Calculated properties

r2SCAN+rVV10 gives wurtzite AlN co-doped with Ca (8.33% of cation sites) and Zr (8.33% of cation sites) (Al40Ca4Zr4N48 SQS (one configuration), (0001) film strained biaxially by 0%, homogeneous +P to -P or reverse switching through the layered hexagonal structure) an average relative displacement of anions and cations on polarization reversal of 1.142 Å and an effective charge per anion over the polarization reversal path of -3.00 e. rev-vdW-DF2 gives an ordered monolayer of the thiol C11H24OS (R-SH → RS* + ½ H2, R = 11-hydroxyundecyl) on bare NiAl(110) (3.46 molecules per nm², 2 per cell) a no. of gauche bonds in tails of 0 per cell, a mean number of adsorbate–substrate bonds of 3 per molecule, a bond length ⟨r(S_mol–Ni_surf)⟩ of 2.38 Å and a bond length ⟨r(S_mol–Al_surf)⟩ of 2.50 Å. HSE06 gives C on O's site next to Mg on Al's site in alpha-Al2O3 in R-3c (charge 0, spin 1/2, about C1 symmetry, nucleus: Al with 5 O at 1.85 to 1.98 Å and 1 C at 2.05 Å, 2.05 Å from the atom with the most spin) (remark: the isotropic part lacks core polarization) a smallest-magnitude principal component of A(²⁷Al) of 41.0 MHz, an intermediate-magnitude principal value of the ²⁷Al hyperfine tensor of 41.8 MHz and a largest-magnitude principal component of A(²⁷Al) of 63.3 MHz. HSE06 on r2SCAN+rVV10 geometries predicts that polar orthorhombic Hf0.5Zr0.5O2 (space group Pca2_1) with 6.25% of the cations replaced by Al and 6.25% by Ta ((001) film, -2% biaxial strain, Hf14Zr14Al2Ta2O64 SQS cell, homogeneous polarization switching with polar and spacer layers interchanged) has a calculated VBM–CBM gap (at the transition state) of 5.37 eV. optB86b-vdW on r2SCAN geometries predicts that a Sn_Ni center in Ni3Si (trinickel silicide) in Pm-3m (remark: not checked against measurements) has a Sn impurity formation energy, referenced to bulk Sn and bulk Ni of 1.85 eV. HSE06 + transition-state theory with a kT/h prefactor gives a Si dangling bond (backed by three Si, a centre of the Pb family) near the interface of SiO2 on Si0.75Ge0.25(110) strained to the silicon lattice (0.7 Å into the Si0.75Ge0.25 from interface 2, total charge 0, reaction: Si-H + HF → Si-F + H2) (remark: one path at one site in one model; an end point may not be fully relaxed; the path dips below its start; not checked against measurements) a log10 k_f (k_f in s⁻¹, ZPE-corrected) at 125 °C of -3.6 and a log10 k_f (k_f in s⁻¹, ZPE-corrected) at 400 °C of 3.4. r2SCAN ΔSCF on r2SCAN+rVV10 geometries gives a Cl atom (in BCl2; bonded to B, and to Pt of the surface) of the adsorbed product of the step BCl3 → BCl2* + Cl* on adsorbate-free Pt(111) (surface coverage 0.94 nm⁻²) (remark: not checked against measurements; the program warned about the relaxation's electronic state; the product may have lower forms) a ΔBE(Cl 2p3/2) vs. Cl bonded to B in BCl3(g) (adsorbate-free surface work function Φ added) of -2.62 eV, a Cl 2p3/2 BE shift, initial-state part (adsorbate-free surface WF added, reference: Cl bonded to B in gas-phase BCl3) of 0.72 eV and a Cl 2p3/2 BE shift due to final-state effects, referenced to Cl bound to B in BCl3 vapor (WF of the adsorbate-free surface added to the BE) of -3.34 eV. RPBE on r2SCAN geometries predicts that one impact of a neutral 25 eV Ar atom on clean (100) surface of copper (normal incidence, aimed 0.1 Å from the topmost Cu atom, impact parameters 0.10 Å to top-layer Cu and 1.69 Å to Cu lying 1.8 Å below the top, slab temperature 0 K, at maximum force on the projectile) (remark: not checked against measurements; one trajectory, not a mean) has an E_pot relative to the resting slab plus the isolated projectile of 16.94 eV. r²SCAN gives the F atom at the [1-210]-axis symmetric tilt grain boundary on the (20-21) plane of hcp Ru (Ru-site substitution at the loosest site, GB area per solute 0.72 nm²) (remark: this method missed its lab check) an energy change on moving the solute from a substitutional site in bulk Ru to the segregation site of -1.01 eV. r²SCAN gives a Mn_In center in InN (indium(III) nitride) a nearest-neighbor Mn-N distance (charge state +2) of 1.82 Å and an off-center displacement of Mn (charge state +2) of 0.01 Å. HSE06 ΔSCF on r2SCAN geometries gives the (Nb_Hf–F_i) defect complex in baddeleyite-type hafnium dioxide (charge 0, atom: O with 1 Nb at 1.95 Å and 2 Hf at 2.11 to 2.15 Å, 1.9 Å from the defect) (remark: such values missed their lab check) an O 1s XPS chemical shift vs. the equivalent site in the defect-free crystal of 0.37 eV and an O 1s core-level shift with respect to the site-averaged pristine bulk value of 0.11 eV. RPBE//r2SCAN+rVV10 predicts that the reaction InMe3 → InMe2* + Me* (dissociative adsorption) on bare Cu2O(111) (cell area 1.24 nm²) (remark: r2SCAN+rVV10 missed its lab check on barriers; a lower path may exist; the reference surface relaxed to a lower form; the surface rearranged as it relaxed) has a ΔE‡ relative to separated reactants of -0.29 eV and a reverse activation energy of 0.32 eV. DD-r2SCAN gives the (Mg_Si–V_O) defect complex in alpha-quartz silicon dioxide in P3_221 (μ_tot(q = +2) = 0 μB, μ_tot(q = +1) = 1 μB, q = +1 in a metastable atomic configuration) (remark: it has rearranged away from the named sites; an unsure charge correction) a (2+/+) level relative to the valence band maximum of 3.18 eV and a (2+/+) level's depth below the conduction band minimum of 7.40 eV. LC-ωPBE-D3(BJ)/SMD//B3LYP-D4 gives the aqueous cleavage of the Hf-O bond of HfF3-OSi(OH)3 (a cluster model of a silicate of Hf) by H3PO4 (3 further explicit waters, etchant at 1 mol/L, a path on which the metal first binds the new group) (remark: this method missed its lab check; the change with temperature is unreliable; the metal has fewer neighbors than in many solids, so may react far more easily than its film; the metal may hold too few waters; ωB97M-V's barriers on metals are below measured ones; forms with a further bridge, which can be much lower, were left out) a log10 of the Eyring rate constant per bond (s⁻¹) at 80 °C and 1 M etchant of 6.5 and a log10 of the Eyring rate constant per bond (s⁻¹) at 160 °C and 1 M etchant of 7.6. HSE06 at r2SCAN's lattice predicts that the (Si_Ga–V_Ga) defect complex in GaN (gallium(III) nitride) (C1-symmetric defect with net charge -2) (remark: the defect has a further local mode, which wasn't calculated) has a shortest Si–N bond length at the defect of 1.688 Å. PBEsol on HSE06 geometries gives the (Mg_Si–S_C) defect complex in 4H-carborundum (4H polytype, charge +1, spin 1/2, on the quasi-cubic site of C and the quasi-cubic site of Si, about C1 symmetry, nucleus: Mg with 4 C at 2.02 to 2.57 Å and 1 S at 2.36 Å, part of the defect, 2.1 Å from the atom with the most spin) an e²qQ/h for ²⁵Mg of -17.6 MHz and an integrated spin magnetization in the atom's Voronoi volume of 0.044 electrons. r²SCAN gives an O atom (bonded to 2 Ga and 1 Zn; 2.62 Å from the defect) at an O vacancy holding one H (charge -1; as H on metal; the missing O was bonded to 3 Ga; nearest metals Ga at 1.2 Å, Ga at 1.8 Å, Ga at 2.8 Å, Ga at 2.9 Å and Zn at 3.5 Å) in amorphous ternary oxide containing gallium and zinc in a mole ratio of 2 to 1 (remark: such values missed their lab check; a learned potential made the glass; metals trap two of the electrons) a ¹⁷O QCC (C_Q) of 5.36 MHz and a quadrupolar asymmetry parameter η_Q of 0.84. r²SCAN gives an ordered alloy with Ga on 1 of 16 Mo sites in Mo in Im-3m (neutral Mo15Ga cell of symmetry Pm-3m, in tension along [100], other stresses relaxed) a ΔV/V_0 at 15% tensile strain of 4.8 % and a ΔV/V_0 at 17.5% tensile strain of 4.5 %. GGA-PBEsol gives the band of the skeletal bend at SiH2 bonded to N and O (mixed with the skeletal bend at C bonded to three C and N; rock of CH3 bonded to C; one mode per cell) at the reacting site before the step O-SiH2(NHtBu)* + H2O → O-SiH2(OH)* + tBuNH2 (earlier: SiH2(NHtBu)2 binds at O-H and loses NHtBu as tBuNH2) on amorphous InGaZnO4 slab bearing 6.9 OH per square nanometer of surface (1.2 nm² surface cell) (remark: not checked against measurements; one small patch, and a learned potential made the glass) a per-cell infrared absorption intensity for light polarized normal to the surface of 0.8 km/mol. TASK on r2SCAN geometries gives diamond (Fd-3m) with B on 0.781% of the C sites (1.4×10²¹ cm⁻³) (periodic array of neutral dopants, at the undoped r2SCAN lattice, no spin-orbit coupling) (remark: not checked against measurements) a number of free holes per dopant atom of 1. binary-encounter-Bethe (BEB) theory on G0W0 levels//ωB97X-D3(BJ) predicts that gaseous SiMe3 (name: trimethylsilyl radical) (remark: this method missed its lab check) has a maximum total electron-impact ionization cross section of 13.6 Å². CCSD(T) with a fixed core hole on r2SCAN+rVV10 geometries predicts that a C atom (bonded to 2 H, N and C) of gaseous ethylamine (EtNH2) (in the isolated-molecule limit) has a shift in C 1s core ionisation energy relative to carbon attached to 4 H in CH4 gas of 0.62 eV. ωB97X-D3(BJ) gives the gas-phase adduct of Ga(CH3)3 with PH3 preceding protonolysis to Ga(CH3)2(PH2) and CH4 (spin singlet) a d(H–C) for the bond formed by the reaction of 3.92 Å and a H-C Mayer bond order (bond formed by the reaction) of 0.00. HSE06 on r2SCAN geometries gives MgZnO2 (Pmc21) with W on 6.25% of the Zn sites (1.3×10²¹ cm⁻³) (ordered alloy, periodic array of neutral dopants, at the undoped r2SCAN lattice, site symmetry 1, no spin-orbit coupling) (remark: not checked against measurements; another form is close in energy, and other methods may prefer it) a calculated ⟨E_IB⟩ − E_V of the lowest majority-spin gap impurity band of 2.01 eV, a calculated E_min(IB, majority spin) − E_VBM for the lowest in-gap impurity band of 2.01 eV, a calculated E_top − E_VBM of the lowest majority-spin in-gap impurity band of 2.02 eV, an occupancy of the lowest majority-spin impurity band in the band gap of 100 %, a W-projected weight of the lowest spin-majority gap impurity band of 76 % and a share on W's neighbours of the lowest majority-spin impurity band in the gap of 16 %.